Simulation summary

| crystal | space group | case | theory | E_vac − E_F [eV] |
|---|---|---|---|---|
| CaCo2Ge2 | I4/mmm | (103) surface, no spin | r2SCAN+rVV10 | 4.04 |